First-principles data

Task: estimate the AMSET without the carriers' screening of phonons (r2SCAN's bands fitted to HSE06's, with spin-orbit coupling) result for NaGe3P3 (Pmc2_1, no. 26) (temperature: 300, bands: hse06, carriers: holes, doping: 19).
Answer: μ_p at 300 K from AMSET 106 cm²/(V s), AMSET hole mobility along the second-best axis at 300 K 50 cm²/(V s), fraction of hole scattering due to polar phonons in the pure crystal at 300 K 90 %, Fröhlich scattering rate for holes in the pristine material at 300 K 27.3 per ps, μ_h (p = 10¹⁹ cm⁻³, 300 K, AMSET) 60 cm²/(V s) and AMSET electrical conductivity at 300 K for a hole concentration of 10¹⁹ cm⁻³ 96 S/cm

Task: estimate the r²SCAN result for LiO2 (Cccm, no. 66).
Answer: largest atomic magnetic moment 0.30 μ_B and volume magnetization μ_0M 0.00 T

Task: estimate the r²SCAN result for NbHfCN (P4/mmm, no. 123).
Answer: magnetization M 0.00 μ_B/atom

Task: estimate the a learned potential, harmonic, on a structure that the potential relaxed and DFT didn't result for Nb2FeO6 (P4_2/mnm, no. 136).
Answer: lowest zone-center optical phonon frequency (MLIP, imaginary shown as negative) -114 cm^-1, ML-potential frequency of the top Gamma-point phonon excluding the LO shift 873 cm^-1, lowest vibrational wavenumber among modes that double the unit cell (machine-learned force field, negative when imaginary) -117 cm^-1, MLIP minimum phonon frequency ω_min (negative if imaginary, otherwise 0) -117 cm^-1 and MLIP maximum phonon frequency 874 cm^-1

Task: estimate the r²SCAN result for Ni2B (Fddd, no. 70).
Answer: crystal density 8.31 g cm⁻³, E_hull (compound itself excluded from the hull) 24 meV per atom, atomisation energy per atom 5.43 eV atom⁻¹ and DOS at the Fermi level 0.62 per eV per atom
When Ni2B (CuAl2 type, I4/mcm) is measured, the density is 7.9 g/cm³.

Q: What does r²SCAN give for AuNaO2 (C2/m, no. 12) (temperature: 300)?
A: The r2SCAN BTE lattice thermal conductivity along c at 300 K is 5.29 W/mK.

Q: What does r²SCAN give for Sn4As3Se (I4/mmm)?
A: The V/N is 24.5 Å³ per atom.

Task: estimate the r²SCAN result for Y2W3O12 (P21/c).
Answer: theoretical band gap 4.15 eV

Task: estimate the r2SCANh result for NbTaBaO6 (P6_3, no. 173).
Answer: theoretical smallest direct band-gap energy E_g,dir 5.29 eV, theoretical electronic band gap E_g with SOC included 5.23 eV, crystal density 6.02 g cm⁻³ and E_hull (compound itself excluded from the hull) 13 meV per atom

Q: What does a photodiode's simulation (drift-diffusion, with HSE06's gap and AMSET on r2SCAN's bands) give for BaO (P6_3/mmc, no. 194) (wavelength: 248, thickness: 2000, diameter: 80, bias: 5, gap: HSE06, bands: semilocal)?
A: The photodetector bandwidth is 3.01 GHz, the QE (λ = 248 nm) is 100 %, the η × f_3dB is 3.01 GHz and the saturation photocurrent density is 422.0 A/cm².

Q: What does HSE06 give for Y2GeI2 (R-3m)?
A: The theoretical band gap is 0.59 eV.

Task: estimate the r²SCAN result for hexagonal Gd2O3 (P-3m1, no. 164) (remark: without scattering by spins).
Answer: κ_lat along the a axis at 300 K from the phonon Boltzmann equation in r2SCAN 5.08 W/mK, κ_L along b at 300 K (r2SCAN, phonon BTE) 5.08 W/mK, r2SCAN BTE lattice thermal conductivity along c at 300 K 4.82 W/mK, isotropic average of the lattice thermal conductivity tensor at 300 K without isotopic disorder (phonon Boltzmann equation, r2SCAN meta-GGA) 5.01 W/mK and lattice thermal conductivity along the most conductive direction at 300 K (BTE, r2SCAN) 5.08 W/mK
As measured, Gd2O3 (Ia-3) has a thermal conductivity of 0.1 W/(cm K), or 10 W/(m K).

Q: What does r2SCAN+DMFT at 600 K with a fixed double counting, paramagnetic, with an assumed rate for phonons give for Mn3LiGe2Te6 (C2/m, no. 12) (double counting: fixed, bands: r2scan, kelvin: 600)?
A: The thermopower at 600 K from DMFT is 41 uV/K.

Task: estimate the HSE06 result for Ge7SiO16 (Immm).
Answer: theoretical band gap 4.16 eV

Q: What does r2SCAN+rVV10 give for Bi2Ba3O (Cmcm, no. 63)?
A: The V/N is 35.1 Å³ per atom.

Task: estimate the r²SCAN result for In4HgAs5 (I-4, no. 82).
Answer: shear modulus of elasticity 19 GPa and Young modulus 52 GPa

Q: What does Boltzmann equation in the hybrid HSE06 give for Sn2GeRuS4 (P1, no. 1) (temperature: 300)?
A: The average lattice thermal conductivity at 300 K (HSE06) is 10.0 W/mK, the min. principal κ_L (300 K, BTE, HSE06) is 8.69 W/mK, the ratio of largest to smallest principal lattice thermal conductivity at 300 K from the phonon Boltzmann equation at the HSE06 level is 1.27, the mean relative phonon linewidth at 300 K (BTE, HSE06) is 0.70 % and the off-diagonal share of the lattice thermal conductivity at 300 K in an HSE06 BTE calculation is 0.00 %.

Task: estimate the r²SCAN result for AlIn2Ag2CuMg6 (P4/mmm, no. 123).
Answer: enthalpy of formation -0.11 eV atom⁻¹

Task: estimate the B3LYP result for Al2InAuPd2Ti3Li2 (Imm2, no. 44).
Answer: magnetization M 0.00 μ_B/atom

Task: estimate the r²SCAN result for AlCu3Te2I2 (P-4m2, no. 115).
Answer: shear modulus of elasticity 21 GPa and Young modulus 54 GPa

Q: What does DD-RSH-CAM with spin-orbit coupling give for ZnBe2Se3 (R3m)?
A: The theoretical band gap is 3.62 eV.

Task: estimate the Boltzmann equation in PET-MAD, on a structure that the potential relaxed and DFT didn't result for Y2WN4 (Pnma) (temperature: 300).
Answer: average lattice thermal conductivity at 300 K from the Boltzmann transport equation with a machine-learned potential 9.52 W/mK, phonon thermal conductivity in the direction of highest conductivity at 300 K from Boltzmann transport calculations with an ML potential 11.02 W/mK, smallest principal value of the MLIP-based BTE lattice thermal conductivity tensor at 300 K 6.66 W/mK, ratio of κ_L along the most conductive direction to that along the least conductive at 300 K (Boltzmann transport, ML interatomic potential) 1.66, direction-averaged LTC in the isotopically pure limit at 300 K (MLP-based phonon BTE) 9.55 W/mK and avg. phonon linewidth/frequency (300 K, BTE, ML potential) 1.46 %

Q: What does PBEsol give for Co2B (I4/mcm, no. 140)?
A: The ρ_el-ph (T = 300 K, lowest-resistivity direction) is 11.40 μΩ cm, the average phonon-limited current spin polarization is 78 %, the magnitude of the mean phonon-limited current spin polarization is 78 % and the highest spin polarisation of the phonon-limited conductivity along any direction is 84 %.

Q: What does HSE06 give for AlSb (Pm-3n)?
A: The theoretical band gap is 1.28 eV.
Measurements on AlSb (zincblende, F-43m) find a band gap of 1.58 eV (300 K).

Task: estimate the r²SCAN result for the (0001) surface plane of InScS2 (R-3m, no. 166).
Answer: ionization potential (IP) 4.69 eV

Task: estimate the evGW0 result for Be2Ge2As3P (C2).
Answer: theoretical band gap 1.59 eV

Task: estimate the Boltzmann equation in PET-MAD, on a structure that the potential relaxed and DFT didn't result for Ga2CaGeN4 (Pmn2_1, no. 31) (temperature: 300).
Answer: fractional contribution of the wave-like channel to κ_ph at T = 300 K from the BTE using a machine-learning potential (MLP) 0.94 %, relative weight of the four-phonon channel in the scattering of phonons that carry heat, from MLIP-based Boltzmann transport at 300 K 4.2 %, MFP below which phonons contribute 50% of κ_lat at 300 K (ML potential, BTE) 127.7 nm, κ_L along a at 300 K (MLIP, BTE) 26.24 W/mK, MLIP-based phonon thermal conductivity in the b direction at 300 K from Boltzmann transport theory 19.99 W/mK and κ_L along c at 300 K (MLIP-BTE) 30.97 W/mK

Q: What does r²SCAN give for Tl2Li5 (R-3m, no. 166)?
A: The width of the photon-energy range with indefinite permittivity is 0.00 eV, the chroma C* is 25, the L* is 81, the a* value is 3, the b* is 25 and the smallest principal plasma frequency ħω_p is 5.86 eV.

Task: estimate the r²SCAN result for the (331) surface plane of Ta2Ca2O7 (Fd-3m, no. 227) (remark: may be polar).
Answer: surface formation energy 1.58 J m⁻²

Q: What does HSE06 give for Ru4TiZrGe2 (P4/mmm, no. 123) (temperature: 300)?
A: The phonon thermal conductivity along c at 300 K from Boltzmann transport calculations with the HSE06 hybrid functional is 21.55 W/mK.

Q: What does r²SCAN give for TiSnO4 (Cmm2)?
A: The magnetization M is 0.00 μ_B/atom.

Task: estimate the r2SCAN+rVV10, from the optical spectrum result for PbLuMn2Te8 (Amm2).
Answer: plasma frequency of the conduction electrons 5.02 eV